Simulation summary

rhombohedral AlHfLaO$_6$Sr in R3 was studied in r²SCAN, where its energy of formation equals -3.59 eV per atom.

tetragonal Hf$_7$O$_{16}$Sn in I$\bar{4}$m2 was studied in GGA-PBEsol, where its energy of formation equals -3.28 eV per atom.

Within r²SCAN, trigonal B$_8$LiN$_3$Sc$_6$ in P$\bar{3}$m1 is found to have an energy of formation of -1.16 eV per atom.

Within r²SCAN, Ag2Ge2Sb2Se5S in P21 is found to have an energy of formation of -0.18 eV per atom.